Relaxed structures from a DFT study of interstitial C near the interface of Al2O3 on 4H-SiC(0001)

They can include metastable forms and reference structures, such as a clean host or a free molecule. Learned potentials proposed many of the starting structures, and made any amorphous part.

A periodic cell (Al50C76H4O81Si75, charge +1, net moment 1 μB), relaxed in r2SCAN:
286
Lattice="11.0974 0 0 -0.4268 11.0892 0 0.2194 0.2714 24.2736" pbc="T T T"
C 8.173 0.775 0.129
C 10.319 3.048 0.231
C 7.313 3.719 0.234
C 4.277 4.408 0.174
C 6.485 6.631 0.234
C 3.429 7.471 0.245
C 0.438 8.176 0.215
C 8.68 8.889 0.249
C 5.582 9.608 0.181
C 0.052 0.063 0.293
C 5.168 1.492 0.313
C 2.582 10.443 0.278
C 2.205 2.305 0.38
C 1.285 5.202 0.377
C 9.455 5.954 0.429
Si 6.479 0.245 0.809
Si 8.602 2.495 0.808
Si 5.603 3.244 0.848
Si 4.739 6.158 0.763
Si 6.89 8.378 0.791
Si 0.452 1.812 0.892
Si 7.728 5.424 0.914
Si 1.703 6.983 0.862
Si 3.918 9.175 0.885
Si 0.867 9.872 0.885
Si 8.996 10.659 0.855
Si 3.486 1.044 0.979
Si 2.632 4.026 1.004
Si 9.909 7.673 0.992
Si 10.698 4.714 1.055
C 6.462 0.281 2.724
C 8.595 2.505 2.734
C 4.729 6.209 2.7
C 6.902 8.425 2.709
C 3.466 1.04 2.821
C 0.485 1.786 2.781
C 5.596 3.253 2.751
C 2.612 4.008 2.847
C 7.727 5.456 2.794
C 1.747 6.95 2.768
C 9.875 7.691 2.841
C 3.882 9.182 2.76
C 0.907 9.909 2.774
C 9.017 10.651 2.752
C 10.711 4.725 2.884
Si 1.75 0.543 3.417
Si 9.863 1.287 3.397
Si 6.885 2.014 3.368
Si 3.907 2.773 3.433
Si 8.991 4.221 3.437
Si 6.012 4.982 3.388
Si 3.042 5.744 3.413
Si 8.154 7.191 3.408
Si 5.18 7.933 3.352
Si 2.18 8.676 3.406
Si 10.293 9.427 3.418
Si 7.31 10.149 3.376
Si 4.337 10.893 3.406
Si 0.904 3.497 3.461
Si 0.055 6.464 3.459
C 1.753 0.551 5.305
C 9.864 1.296 5.295
C 6.876 2.026 5.275
C 3.895 2.773 5.314
C 0.905 3.506 5.335
C 9.001 4.242 5.32
C 6.013 4.995 5.285
C 3.039 5.739 5.306
C 0.052 6.469 5.334
C 8.152 7.209 5.299
C 5.171 7.946 5.265
C 2.183 8.684 5.3
C 10.293 9.435 5.304
C 7.304 10.158 5.277
C 4.32 10.901 5.294
Si 6.453 0.302 5.91
Si 3.463 1.045 5.922
Si 0.474 1.781 5.936
Si 8.575 2.52 5.925
Si 5.606 3.269 5.916
Si 2.614 4.01 5.934
Si 10.714 4.741 5.945
Si 7.722 5.486 5.922
Si 4.745 6.23 5.921
Si 1.76 6.964 5.943
Si 9.861 7.709 5.928
Si 6.872 8.44 5.917
Si 3.893 9.177 5.919
Si 0.904 9.916 5.93
Si 9.006 10.662 5.918
C 6.442 0.307 7.797
C 3.46 1.057 7.806
C 0.476 1.788 7.819
C 8.57 2.53 7.812
C 5.608 3.283 7.803
C 2.611 4.015 7.819
C 10.714 4.748 7.827
C 7.731 5.501 7.804
C 4.745 6.239 7.813
C 1.756 6.965 7.828
C 9.86 7.719 7.806
C 6.866 8.448 7.808
C 3.885 9.188 7.818
C 0.905 9.918 7.817
C 9.002 10.67 7.803
Si 8.137 0.803 8.433
Si 5.172 1.555 8.416
Si 2.187 2.291 8.443
Si 10.28 3.016 8.436
Si 7.312 3.792 8.444
Si 4.322 4.513 8.432
Si 9.435 6.001 8.443
Si 0.469 8.192 8.449
Si 8.571 8.946 8.439
Si 10.717 11.147 8.432
Si 1.326 5.24 8.454
Si 6.455 6.723 8.456
Si 3.461 7.465 8.455
Si 5.593 9.675 8.458
Si 2.606 10.429 8.451
C 8.114 0.807 10.33
C 5.171 1.579 10.289
C 10.265 3.012 10.321
C 4.318 4.515 10.327
C 9.451 6.025 10.318
C 6.461 6.723 10.349
C 0.475 8.189 10.348
C 8.564 8.961 10.321
C 10.715 11.143 10.317
C 2.187 2.308 10.359
C 7.321 3.821 10.357
C 1.323 5.234 10.36
C 3.449 7.468 10.36
C 5.58 9.677 10.369
C 2.602 10.454 10.363
Si 0.464 1.786 10.906
Si 8.546 2.529 10.891
Si 5.619 3.3 10.892
Si 2.615 4.034 10.936
Si 10.688 4.753 10.94
Si 4.756 6.242 10.95
Si 0.892 9.914 10.941
Si 8.986 10.681 10.905
Si 6.402 0.325 10.963
Si 3.482 1.106 10.953
Si 7.782 5.559 11.028
Si 1.742 6.947 10.961
Si 9.847 7.747 10.963
Si 6.867 8.443 11.005
Si 3.87 9.192 10.956
H 0.487 1.735 12.385
H 4.72 6.21 12.442
O 10.6 4.707 12.527
O 9.055 10.774 12.546
O 6.176 0.389 12.595
O 3.637 1.222 12.642
O 8.418 2.484 12.558
O 5.616 3.276 12.562
O 2.755 4.072 12.627
O 1.813 6.912 12.638
O 9.729 7.931 12.62
O 6.905 8.299 12.607
O 3.738 9.304 12.617
O 0.845 9.732 12.593
O 8.016 5.702 12.672
Al 4.223 10.911 13.389
Al 4.056 3.057 13.541
Al 9.311 4.202 13.623
Al 8.107 7.444 13.57
Al 1.941 8.549 13.65
Al 9.528 1.129 13.737
Al 10.105 9.498 13.666
Al 6.882 2.452 13.758
Al 2.473 5.471 13.907
O 10.282 2.705 14.146
O 10.412 11.178 14.441
O 7.937 1.096 14.605
O 7.71 3.833 14.591
O 8.685 8.921 14.634
O 2.617 10.187 14.56
O 5.173 2.199 14.661
O 3.886 4.522 14.727
O 2.791 7.132 14.759
O 0.423 8.829 14.769
O 1.977 1.716 14.906
Al 1.029 11.11 14.853
O 1.196 4.625 14.987
O 9.681 5.351 14.99
Al 0.665 2.854 15.06
O 5.019 10.809 15.113
O 7.55 6.872 15.27
Al 7.893 5.18 15.732
Al 7.081 0.192 15.783
C 4.903 8.115 15.878
Al 3.719 9.803 15.932
Al -0.002 5.514 15.997
Al 4.734 1.429 16.179
Al 8.095 8.411 16.23
Al 4.411 4.453 16.411
Al 2.48 7.101 16.461
O 10.927 2.4 16.639
O 0.728 6.997 16.602
Al 0.175 8.729 16.566
O 0.589 10.637 16.616
O 6.214 4.44 16.786
O 6.372 1.436 16.916
O 5.035 7.368 16.852
O 7.244 10.013 16.858
O 2.57 8.806 16.96
O 3.379 11.212 17.011
O 4.029 2.822 17.114
O 9.61 8.581 17.187
O 8.937 5.078 17.282
O 3.124 5.588 17.253
Al 0.205 0.945 17.56
Al 6.819 2.989 17.714
O 0.334 4.724 17.65
Al 10.034 3.56 17.775
O 7.373 7.43 17.809
Al 1.903 10.421 17.893
O 8.502 2.661 18.124
O 1.799 1.088 18.384
Al 8.7 6.431 18.393
Al 3.274 2.071 18.527
Al 1.863 5.11 18.476
Al 5.813 7.693 18.525
O 9.601 11.221 18.51
O 0.588 9.057 18.575
Al 7.099 10.319 18.665
O 5.503 9.434 18.851
Al 9.881 9.097 19.012
O 10.633 2.589 19.23
O 2.383 3.515 19.204
Al 9.123 1.463 19.409
O 6.144 3.451 19.386
O 9.847 7.24 19.436
O 2.656 10.028 19.41
O 7.343 0.794 19.549
O 4.597 1.165 19.457
O 8.134 9.289 19.616
O 1.677 6.412 19.702
O 5.393 6.412 19.679
Al 4.291 10.45 19.682
O 8.17 5.455 19.776
Al 1.78 8.383 19.825
Al 6.51 5.064 20.032
Al 1.017 2.789 20.113
Al 5.902 2.023 20.463
O 3.413 8.119 20.559
Al 9.452 6.261 20.945
O 10.194 9.714 20.886
O 1.515 1.329 21.041
O 9.612 1.16 21.198
O 0.682 4.141 21.184
Al 4.384 6.905 21.234
Al 1.498 5.774 21.45
Al 8.522 9.178 21.411
O 4.53 10.309 21.436
Al 11.145 0.251 21.491
O 1.358 9.021 21.515
O 4.418 2.521 21.607
O 3.401 5.436 21.629
O 8.292 7.381 21.699
O 7.205 2.325 21.794
O 6.485 5.125 21.84
O 11.023 6.808 21.755
O 5.762 7.891 21.888
O 9.263 4.663 22.031
Al 3.02 9.317 22.019
O 7.289 10.36 21.977
Al 2.975 1.412 22.126
Al 8.267 0.942 22.395
Al 5.777 9.61 22.501
Al 7.678 3.927 22.557
Al 3.929 4.024 22.631
Al 6.915 6.777 22.592
Al 0.015 8.465 22.566
Al 10.851 4.154 22.742
O 2.746 10.922 23.018
O 0.383 0.343 23.141
O 3.515 7.958 23.06
O 9.391 9.129 23.099
O 2.593 2.789 23.174
O 1.224 5.22 23.225
H 5.368 1.757 23.492
H 9.725 6.264 23.616

A periodic cell (Al50C76H4O81Si75, charge -1, net moment 1 μB), relaxed in r2SCAN:
286
Lattice="11.0974 0 0 -0.4268 11.0892 0 0.2194 0.2714 24.2736" pbc="T T T"
C 8.169 0.778 0.122
C 10.32 3.06 0.222
C 7.311 3.727 0.215
C 4.276 4.416 0.167
C 6.479 6.636 0.227
C 0.431 8.188 0.204
C 5.576 9.61 0.178
C 0.048 0.075 0.294
C 5.167 1.499 0.31
C 3.422 7.492 0.263
C 8.671 8.896 0.259
C 2.578 10.455 0.269
C 2.206 2.314 0.373
C 1.287 5.211 0.375
C 9.453 5.961 0.423
Si 6.477 0.248 0.797
Si 8.601 2.502 0.788
Si 5.603 3.253 0.834
Si 4.733 6.17 0.754
Si 6.884 8.383 0.783
Si 0.452 1.824 0.883
Si 7.726 5.431 0.898
Si 1.696 6.996 0.856
Si 3.913 9.19 0.888
Si 0.865 9.879 0.874
Si 8.992 10.666 0.851
Si 3.483 1.052 0.972
Si 2.633 4.036 0.996
Si 10.698 4.722 1.044
Si 9.908 7.682 0.983
C 6.464 0.289 2.719
C 8.598 2.513 2.722
C 5.599 3.262 2.743
C 4.729 6.218 2.698
C 6.902 8.432 2.707
C 3.468 1.049 2.818
C 0.489 1.797 2.777
C 2.615 4.016 2.842
C 7.729 5.464 2.784
C 1.746 6.96 2.768
C 9.879 7.699 2.837
C 3.883 9.196 2.766
C 0.91 9.917 2.77
C 9.02 10.66 2.751
C 10.715 4.734 2.877
Si 5.181 7.943 3.348
Si 1.752 0.551 3.413
Si 9.867 1.296 3.389
Si 6.89 2.023 3.356
Si 3.91 2.782 3.426
Si 8.994 4.229 3.425
Si 6.014 4.992 3.378
Si 3.042 5.754 3.408
Si 8.158 7.199 3.399
Si 2.182 8.685 3.405
Si 10.297 9.435 3.412
Si 7.314 10.157 3.369
Si 4.34 10.903 3.404
Si 0.907 3.506 3.456
Si 0.058 6.472 3.455
C 1.759 0.558 5.303
C 9.872 1.304 5.289
C 6.884 2.037 5.263
C 3.901 2.782 5.308
C 0.911 3.513 5.332
C 9.008 4.251 5.309
C 6.019 5.005 5.277
C 3.041 5.748 5.302
C 0.059 6.477 5.332
C 8.16 7.217 5.29
C 5.176 7.956 5.26
C 2.188 8.693 5.3
C 10.301 9.442 5.301
C 7.312 10.168 5.27
C 4.327 10.912 5.291
Si 6.462 0.314 5.901
Si 3.47 1.054 5.92
Si 0.481 1.787 5.937
Si 8.584 2.528 5.915
Si 5.613 3.279 5.906
Si 2.62 4.018 5.932
Si 10.72 4.748 5.942
Si 7.731 5.495 5.913
Si 4.749 6.24 5.915
Si 1.765 6.973 5.946
Si 9.868 7.717 5.926
Si 6.881 8.449 5.908
Si 3.899 9.187 5.918
Si 0.91 9.924 5.935
Si 9.016 10.669 5.915
C 6.456 0.321 7.781
C 3.469 1.065 7.801
C 0.487 1.792 7.822
C 8.585 2.537 7.798
C 5.618 3.293 7.788
C 2.619 4.023 7.814
C 10.724 4.756 7.823
C 7.744 5.508 7.79
C 4.749 6.25 7.801
C 1.764 6.975 7.832
C 9.871 7.727 7.803
C 6.879 8.456 7.792
C 3.895 9.199 7.813
C 0.914 9.924 7.821
C 9.017 10.676 7.799
Si 8.154 0.811 8.425
Si 5.183 1.564 8.408
Si 2.199 2.298 8.448
Si 10.293 3.023 8.436
Si 7.325 3.797 8.43
Si 4.331 4.523 8.424
Si 9.447 6.011 8.444
Si 6.463 6.729 8.437
Si 8.583 8.952 8.439
Si 5.608 9.69 8.442
Si 1.336 5.249 8.459
Si 3.471 7.479 8.462
Si 0.475 8.201 8.467
Si 2.616 10.438 8.46
Si 10.729 11.15 8.452
C 8.141 0.816 10.31
C 5.186 1.591 10.272
C 10.283 3.017 10.316
C 7.34 3.821 10.329
C 4.331 4.526 10.311
C 9.463 6.032 10.315
C 6.469 6.725 10.312
C 8.574 8.964 10.316
C 5.608 9.7 10.332
C 10.732 11.14 10.343
C 2.204 2.316 10.359
C 1.335 5.243 10.359
C 3.463 7.489 10.367
C 0.475 8.195 10.365
C 2.616 10.464 10.362
Si 6.432 0.346 10.944
Si 0.481 1.791 10.915
Si 8.565 2.533 10.89
Si 5.638 3.312 10.871
Si 2.631 4.045 10.94
Si 10.698 4.759 10.943
Si 4.771 6.254 10.941
Si 8.994 10.679 10.922
Si 3.502 1.113 10.963
Si 7.786 5.558 11.002
Si 1.751 6.96 10.977
Si 9.843 7.755 10.996
Si 6.867 8.446 10.975
Si 3.91 9.224 10.96
Si 0.919 9.907 10.995
H 0.508 1.751 12.391
H 4.757 6.212 12.428
O 8.438 2.466 12.545
O 5.659 3.316 12.531
O 10.599 4.699 12.526
O 6.237 0.458 12.572
O 3.678 1.239 12.638
O 2.789 4.091 12.62
O 7.983 5.688 12.63
O 1.784 6.9 12.638
O 6.856 8.267 12.563
O 3.9 9.384 12.585
O 0.915 9.701 12.626
O 9.001 10.749 12.561
O 9.663 7.926 12.651
Al 4.289 10.942 13.373
Al 4.129 3.146 13.535
Al 7.995 7.356 13.56
Al 9.375 4.169 13.68
Al 9.517 1.093 13.758
Al 6.91 2.442 13.754
Al 1.819 8.463 13.78
Al 9.901 9.412 13.827
Al 2.474 5.47 13.957
O 10.316 2.651 14.136
O 10.345 11.089 14.474
O 7.935 1.095 14.616
O 5.219 2.29 14.65
O 7.776 3.799 14.586
O 2.572 10.074 14.584
O 3.919 4.558 14.72
O 8.426 8.845 14.68
O 2.73 7.102 14.763
O 0.27 8.711 14.809
O 1.927 1.62 14.916
Al 0.995 11.014 14.857
O 1.222 4.554 14.985
O 9.749 5.323 15.025
Al 0.672 2.804 15.099
O 4.988 10.952 15.08
O 7.408 6.686 15.155
Al 7.083 0.23 15.837
Al 7.897 5.123 15.768
Al 3.791 9.764 15.937
Al 0.094 5.514 16.018
Al 4.731 1.425 16.125
Al 7.37 8.32 16.094
C 5.253 8.458 16.118
Al 4.435 4.458 16.42
Al 2.803 7.125 16.526
Al 0.183 8.57 16.649
O 0.546 10.576 16.616
O 10.906 2.374 16.662
O 0.93 6.925 16.668
O 6.242 4.413 16.775
O 6.343 1.467 16.921
O 4.663 7.312 16.893
O 7.344 10.161 16.938
O 2.531 8.851 16.956
O 3.371 11.237 16.997
O 4.023 2.812 17.07
O 8.932 5.109 17.304
O 3.129 5.447 17.264
O 9.611 8.293 17.277
Al 0.208 0.89 17.529
Al 6.821 2.984 17.714
O 0.327 4.692 17.66
Al 10.006 3.582 17.79
O 7.265 7.406 17.759
Al 1.92 10.388 17.846
O 8.5 2.63 18.101
Al 8.813 6.671 18.244
Al 5.647 7.663 18.332
O 1.782 1.069 18.367
Al 1.861 5.096 18.45
Al 3.267 2.039 18.465
O 0.588 9.054 18.596
O 9.661 11.203 18.57
Al 7.076 10.285 18.695
O 5.502 9.408 18.909
Al 9.888 9.099 19.004
O 2.382 3.484 19.19
O 10.587 2.63 19.276
Al 9.13 1.45 19.4
O 6.186 3.468 19.388
O 2.654 10.031 19.405
O 4.594 1.174 19.456
O 9.892 7.296 19.519
O 7.34 0.792 19.578
O 5.377 6.399 19.617
O 8.161 9.299 19.639
O 8.209 5.571 19.701
O 1.687 6.396 19.7
Al 4.289 10.454 19.664
Al 1.781 8.382 19.809
Al 6.575 5.12 19.945
Al 1.014 2.781 20.087
Al 5.916 2.028 20.435
O 3.401 8.106 20.57
Al 9.432 6.271 20.909
O 1.509 1.326 21.039
O 10.21 9.698 20.96
Al 4.418 6.866 21.105
O 9.602 1.143 21.209
O 0.712 4.13 21.191
Al 1.503 5.778 21.434
Al 8.519 9.168 21.415
O 4.515 10.312 21.434
Al 11.143 0.256 21.494
O 1.367 9.011 21.512
O 4.425 2.527 21.606
O 3.415 5.448 21.627
O 8.299 7.383 21.742
O 7.195 2.319 21.805
O 6.506 5.133 21.789
O 11.021 6.784 21.786
O 5.731 7.863 21.881
O 9.26 4.65 22.01
Al 3.023 9.31 22.003
O 7.272 10.339 21.991
Al 2.983 1.416 22.1
Al 8.249 0.927 22.378
Al 7.674 3.93 22.521
Al -0.006 8.479 22.522
Al 5.752 9.585 22.485
Al 3.934 4.03 22.609
Al 6.899 6.767 22.573
Al 10.854 4.168 22.718
O 2.744 10.935 23.018
O 0.389 0.376 23.147
O 3.512 8.022 23.105
O 9.378 9.147 23.124
O 2.608 2.785 23.173
O 1.244 5.209 23.227
H 5.362 1.764 23.49
H 9.729 6.275 23.609

A periodic cell (Al50C76H4O81Si75), relaxed in r2SCAN:
286
Lattice="11.0974 0 0 -0.4268 11.0892 0 0.2194 0.2714 24.2736" pbc="T T T"
C 8.172 0.77 0.122
C 10.32 3.046 0.227
C 7.313 3.715 0.226
C 4.277 4.403 0.165
C 6.482 6.627 0.228
C 3.425 7.471 0.243
C 0.433 8.175 0.199
C 5.577 9.602 0.173
C 0.05 0.061 0.285
C 5.169 1.49 0.307
C 8.673 8.886 0.254
C 2.579 10.441 0.266
C 2.205 2.301 0.371
C 1.285 5.2 0.371
C 9.455 5.951 0.423
Si 6.479 0.241 0.798
Si 8.603 2.492 0.798
Si 5.604 3.242 0.839
Si 4.737 6.156 0.754
Si 6.886 8.375 0.783
Si 8.995 10.657 0.849
Si 0.452 1.81 0.883
Si 7.728 5.422 0.903
Si 1.698 6.983 0.851
Si 3.914 9.175 0.879
Si 0.866 9.868 0.873
Si 3.485 1.041 0.969
Si 2.633 4.024 0.993
Si 10.699 4.712 1.048
Si 9.909 7.672 0.983
C 6.467 0.282 2.716
C 8.601 2.506 2.725
C 5.6 3.254 2.743
C 4.732 6.21 2.694
C 6.905 8.426 2.703
C 9.024 10.653 2.747
C 3.471 1.04 2.814
C 0.491 1.788 2.775
C 2.617 4.009 2.839
C 7.732 5.457 2.785
C 1.75 6.952 2.761
C 9.882 7.692 2.835
C 3.885 9.184 2.756
C 0.913 9.909 2.765
C 10.717 4.727 2.878
Si 5.184 7.936 3.345
Si 1.755 0.543 3.41
Si 9.87 1.289 3.389
Si 6.892 2.017 3.357
Si 3.912 2.775 3.425
Si 8.997 4.224 3.427
Si 6.016 4.985 3.378
Si 3.045 5.746 3.406
Si 8.161 7.193 3.399
Si 2.185 8.678 3.401
Si 10.3 9.428 3.41
Si 7.317 10.151 3.367
Si 4.342 10.894 3.398
Si 0.91 3.498 3.455
Si 0.062 6.466 3.454
C 1.764 0.554 5.3
C 9.877 1.301 5.287
C 6.888 2.034 5.262
C 3.904 2.778 5.307
C 0.915 3.51 5.329
C 9.012 4.249 5.309
C 6.022 5.003 5.276
C 3.046 5.745 5.3
C 0.065 6.474 5.33
C 8.164 7.214 5.289
C 5.181 7.953 5.257
C 2.193 8.689 5.297
C 10.306 9.438 5.298
C 7.317 10.165 5.267
C 4.33 10.907 5.287
Si 6.467 0.311 5.896
Si 3.474 1.049 5.917
Si 0.486 1.784 5.933
Si 8.589 2.527 5.912
Si 5.617 3.277 5.904
Si 2.624 4.015 5.929
Si 10.726 4.747 5.94
Si 7.734 5.493 5.912
Si 4.753 6.239 5.914
Si 1.771 6.971 5.944
Si 9.873 7.714 5.924
Si 6.885 8.447 5.905
Si 3.904 9.184 5.917
Si 0.915 9.92 5.931
Si 9.021 10.666 5.91
C 6.463 0.324 7.777
C 3.474 1.063 7.799
C 0.493 1.792 7.818
C 8.592 2.541 7.795
C 5.623 3.295 7.787
C 2.625 4.024 7.813
C 10.73 4.758 7.821
C 7.748 5.51 7.79
C 4.754 6.252 7.804
C 1.772 6.976 7.832
C 9.876 7.726 7.802
C 6.883 8.457 7.791
C 3.902 9.201 7.815
C 0.92 9.922 7.818
C 9.023 10.675 7.794
Si 8.164 0.815 8.412
Si 5.189 1.566 8.399
Si 2.205 2.299 8.441
Si 10.301 3.025 8.43
Si 7.331 3.8 8.428
Si 4.337 4.525 8.422
Si 9.451 6.01 8.441
Si 6.468 6.732 8.439
Si 8.588 8.952 8.433
Si 5.617 9.694 8.439
Si 10.736 11.15 8.442
Si 1.342 5.251 8.456
Si 3.478 7.482 8.465
Si 0.481 8.2 8.461
Si 2.62 10.437 8.458
C 8.159 0.827 10.297
C 5.193 1.596 10.266
C 10.295 3.023 10.312
C 7.346 3.827 10.333
C 4.336 4.531 10.311
C 9.466 6.032 10.315
C 6.474 6.733 10.319
C 8.579 8.967 10.312
C 5.622 9.715 10.334
C 10.74 11.143 10.333
C 2.211 2.319 10.355
C 1.343 5.248 10.361
C 3.472 7.5 10.379
C 0.481 8.194 10.361
C 2.618 10.465 10.369
Si 6.457 0.367 10.92
Si 3.508 1.116 10.949
Si 0.489 1.793 10.907
Si 8.579 2.542 10.88
Si 5.644 3.318 10.868
Si 2.637 4.047 10.933
Si 10.705 4.763 10.943
Si 4.777 6.258 10.944
Si 9.004 10.684 10.905
Si 7.79 5.566 11.011
Si 1.759 6.964 10.976
Si 9.846 7.754 10.981
Si 6.874 8.454 10.979
Si 3.926 9.241 10.966
Si 0.916 9.906 10.986
H 0.518 1.747 12.384
H 4.757 6.209 12.433
O 8.462 2.476 12.541
O 5.66 3.315 12.532
O 10.6 4.703 12.528
O 9.018 10.755 12.546
O 6.306 0.532 12.561
O 3.7 1.249 12.63
O 2.791 4.087 12.619
O 7.983 5.703 12.645
O 1.791 6.898 12.647
O 9.664 7.925 12.635
O 6.857 8.284 12.574
O 3.955 9.443 12.589
O 0.871 9.687 12.624
Al 4.378 11.001 13.329
Al 4.126 3.118 13.52
Al 8.01 7.39 13.568
Al 9.532 1.094 13.745
Al 6.914 2.414 13.719
Al 9.366 4.149 13.658
Al 1.761 8.439 13.779
Al 9.936 9.431 13.76
Al 2.488 5.456 13.942
O 10.327 2.648 14.135
O 10.371 11.097 14.455
O 7.953 1.085 14.614
O 5.207 2.235 14.632
O 7.758 3.786 14.571
O 2.511 10.017 14.583
O 3.923 4.534 14.72
O 8.471 8.893 14.657
O 2.749 7.093 14.776
O 0.227 8.655 14.789
Al 1.006 11.037 14.843
O 1.956 1.63 14.915
O 1.235 4.555 14.986
O 9.742 5.279 15.036
Al 0.684 2.8 15.089
O 5.004 10.888 15.055
O 7.497 6.731 15.214
Al 7.912 5.107 15.745
Al 7.094 0.209 15.818
Al 3.754 9.74 15.863
Al 0.087 5.494 16.005
Al 4.724 1.402 16.122
Al 7.699 8.344 16.214
C 5.303 8.382 16.16
Al 4.423 4.41 16.414
Al 2.702 7.112 16.527
O 10.916 2.346 16.649
Al 0.093 8.586 16.607
O 0.541 10.545 16.594
O 0.868 6.939 16.658
O 6.22 4.394 16.773
O 6.339 1.441 16.908
O 4.757 7.426 16.927
O 2.589 8.819 16.971
O 7.316 10.139 16.952
O 3.381 11.184 16.954
O 4.004 2.781 17.072
O 9.493 8.379 17.192
O 8.906 5.04 17.31
O 3.154 5.487 17.268
Al 0.203 0.863 17.526
O 0.33 4.677 17.643
Al 6.819 2.963 17.71
Al 10.016 3.536 17.77
O 7.279 7.355 17.824
Al 1.92 10.36 17.815
O 8.498 2.597 18.098
O 1.792 1.035 18.334
Al 8.727 6.495 18.331
Al 3.255 2.023 18.481
Al 1.862 5.078 18.452
Al 5.711 7.626 18.478
O 0.542 8.999 18.552
O 9.639 11.179 18.553
Al 7.059 10.297 18.711
O 5.483 9.394 18.877
Al 9.843 9.07 18.992
O 2.37 3.469 19.187
O 10.596 2.599 19.258
O 4.579 1.14 19.445
Al 9.129 1.434 19.402
O 6.159 3.433 19.383
O 2.616 10.005 19.386
O 9.845 7.24 19.466
O 7.323 0.785 19.583
O 8.124 9.277 19.639
O 1.673 6.377 19.692
O 5.354 6.364 19.684
Al 4.254 10.421 19.66
O 8.174 5.484 19.753
Al 1.755 8.361 19.797
Al 6.527 5.058 20.005
Al 1.003 2.772 20.1
Al 5.906 1.993 20.44
O 3.394 8.096 20.547
Al 9.432 6.247 20.928
O 10.192 9.676 20.924
O 1.507 1.307 21.024
O 9.603 1.127 21.2
O 0.691 4.118 21.19
Al 4.376 6.876 21.198
Al 1.491 5.759 21.436
Al 8.51 9.159 21.42
O 4.508 10.289 21.421
O 1.352 9 21.5
Al 10.713 11.318 21.483
O 4.418 2.502 21.599
O 3.392 5.423 21.634
O 8.291 7.366 21.723
O 7.196 2.309 21.802
O 6.488 5.108 21.827
O 11.014 6.784 21.758
O 5.741 7.866 21.883
O 9.258 4.642 22.024
Al 3.008 9.297 22.001
O 7.271 10.339 21.985
Al 2.971 1.399 22.104
Al 8.254 0.923 22.385
Al 7.674 3.912 22.543
Al -0.007 8.461 22.531
Al 5.754 9.588 22.487
Al 3.931 4.007 22.615
Al 6.9 6.758 22.582
Al 10.848 4.148 22.732
O 2.741 10.913 23.011
O 0.389 0.354 23.134
O 3.508 7.965 23.065
O 9.377 9.13 23.111
O 2.597 2.774 23.167
O 1.223 5.208 23.223
H 5.367 1.756 23.486
H 9.728 6.261 23.609
